Calculated properties

BaSiP2O8 (space group C2/m), Br substituting for O (4-fold site), 1 in 24 by r²SCAN (remark: doubtful: two programs disagree under PBEsol) => energy of substitution 5.22 eV
orthorhombic BaGeAsP (space group I212121, no. 24) by CAM-B3LYP => calculated bandgap energy 3.25 eV
(001)-oriented monoclinic KAuI4 surface (space group P21/c, no. 14), d_slab = 6.8 Å by HSE => EA 4.69 eV
A15 Ta3Au (space group Pm-3n, no. 223), Ta-site Co (Co_Ta), 1 in every 24 substituted by MACE-MPA-0 (machine-learned potential) => energy of substitution 0.40 eV
CdSiP2 (space group I-42d), Sn substituting for Cd, 1 in 8 by r²SCAN (remark: doubtful) => total spin magnetic moment of the cell 0.222 μ_B, largest local magnetic moment (spin contribution) 0.036 μ_B
PtTe (space group R-3m) by rVV10 => density of states within about 0.4 eV of the Fermi energy 0.499 states/eV per atom
rhombohedral Ba2AuN (space group R-3m, no. 166) by GGA-PBEsol => Hill shear modulus 18.26 GPa, isotropic Young's modulus in the Voigt–Reuss–Hill (VRH) scheme 47.91 GPa, elastic stiffness coefficient c11 60.58 GPa, elastic stiffness coefficient c12 30.60 GPa, elastic stiffness coefficient c13 30.32 GPa
hexagonal Sc2PBi (space group P63/mmc, no. 194), Bi-site Sn (Sn_Bi), 1 in every 8 substituted by OFR2 => density of states within about 0.4 eV of the Fermi energy 0.507 states/eV per atom
hexagonal TaW3S2Se6 (space group P-6m2, no. 187), Se-site P (P_Se) (site 1 of 3), 1 in every 18 substituted by r2SCAN+D3(BJ) => lattice constant a 3.297 Å, lattice parameter c 25.74 Å, mean dopant-site bond length (CN = 3) 2.420 Å, change in cell volume per atom -0.226 %
tetragonal TaMo23Ir8 (space group I-4m2, no. 119) by r²SCAN => lattice constant a 9.947 Å, lattice parameter c 9.959 Å
Mo2S2SeTe (space group P3m1) by r2SCAN+D3(BJ) => lattice constant a 3.289 Å, lattice parameter c 12.88 Å
Hf2Mo4CN5 (space group C2), neutral Mo-on-Hf antisite, 36-atom cell, from the pure elements by HSE (remark: doubtful: it includes the strain energy of another functional's geometry) => defect formation energy 1.64 eV
Ta2W, (001)-oriented film, about 10 Å thick, with titanium in place of the outermost tantalum by DFT-LDA => E_vac − EF 3.51 eV
orthorhombic Cu3PSe4 (space group Pmn21, no. 31), Cu-site Nb (Nb_Cu) (site 1 of 2), 1 in every 12 substituted by r²SCAN => lattice constant a 7.771 Å, unit-cell parameter b 6.636 Å, lattice parameter c 6.571 Å, mean dopant-site bond length (CN = 4) 2.440 Å, change in cell volume per atom 3.813 %
monoclinic Hf3Zr2S4Se6 (space group Cm, no. 8), 2D form, 1 ML by r2SCAN+D3(BJ)+SOC => ionization potential (IP) 5.98 eV
tetragonal Ca2Pt3CuGa4 (space group P-4m2, no. 115), Ca-site Na (Na_Ca), 1 in every 8 substituted by GGA-PBEsol => density of states within about 0.4 eV of the Fermi energy 0.457 states/eV per atom
cubic ScFe4Ga (space group F-43m, no. 216), Sc-site Nb (Nb_Sc), 1 in every 4 substituted by HSE => density of states within about 0.4 eV of the Fermi energy 0.456 states/eV per atom, near-EF spin polarization -27.72 %, largest local magnetic moment (spin contribution) 2.962 μ_B
CaTi2O4-type MgAl2O4, O-site C (C_O) (next to 3 Al), C doping level: 4.17% by AK13 => total spin magnetic moment of the cell 1.996 μ_B, largest local magnetic moment (spin contribution) 0.808 μ_B
keatite (SiO2), Si-site Pd (Pd_Si) (site 1 of 2), 1 in every 12 substituted by TM (remark: doubtful: it includes the strain energy of another functional's geometry) => energy of substitution 10.19 eV
(010)-oriented orthorhombic SrNiF4 surface (space group Cmc21, no. 36), d_slab = 21.5 Å by GGA-PBEsol (remark: not the ground state) => largest local magnetic moment (spin contribution) 1.679 μ_B
tetragonal MgYPt6 (space group P4/mmm, no. 123), neutral Pt on the Mg site (Pt_Mg), 32-atom supercell, referenced to the pure elements by r²SCAN => defect formation energy 2.83 eV
CaLa, (110)-oriented film, parent-cubic {100} orientation, with a thickness of about 10 Å by GGA-PBEsol => E_vac − EF 2.84 eV
Zr2PtNiGe4 (space group Pm), Sb substituting for Ge (next to 2 Ni and 1 Pt), 1 in 16 by r²SCAN => density of states within about 0.4 eV of the Fermi energy 0.477 states/eV per atom
L12 NbRh3, Nb-site Ca (Ca_Nb), Ca doping level: 25% by r²SCAN => lattice constant a 3.896 Å, mean dopant-site bond length (CN = 12) 2.824 Å, change in cell volume per atom 2.341 %
trigonal Cd3Hg3SeTe5 (space group P3m1, no. 156), Hg-site Zn (Zn_Hg) (next to 1 Se and 3 Te), Zn doping level: 16.7% by HSE => calculated maximum gap around the Fermi energy 0.365 eV, calculated E_gap (HOMO-LUMO) 0.365 eV
SrB2SnS6 (space group P-1) by GGA-PBEsol => directional harmonic mean hole mass ⟨1/mh*⟩⁻¹ 0.691 mₑ
monoclinic Cu2GeTe3 (space group Cm, no. 8), Ge-site W (W_Ge), 1 in every 5 substituted by HSE (remark: doubtful: the average over energy may be far from the value at the Fermi level itself, and can even change the other way) => density of states within about 0.4 eV of the Fermi energy 0.081 states/eV per atom
tetragonal Rb2AsOF5 (space group I4mm, no. 107) by N12 (remark: doubtful: it includes the strain energy of another functional's geometry) => enthalpy of formation -2.40 eV per atom
(100)-oriented tetragonal BaAgCuSb2 surface (space group P4/nmm, no. 129), d_slab = 4.7 Å by HISS (remark: doubtful: it includes the strain energy of another functional's geometry) => E_surf 0.64 J/m²
monoclinic IrSnS4 (space group P2/m, no. 10), 2D form, 2L by r2SCAN+rVV10 => calculated Eg^dir 0.787 eV
SrCuSeF (space group P4/nmm), Na substituting for Sr, 25% Na by r²SCAN (remark: doubtful) => total spin magnetic moment of the cell 0.328 μ_B, largest local magnetic moment (spin contribution) 0.043 μ_B
(11-20)-oriented trigonal KMnVF6 surface (space group P312, no. 149), d_slab = 8.2 Å by r2SCAN+rVV10 (remark: doubtful: it includes the strain energy of another functional's geometry) => E_surf 0.55 J/m²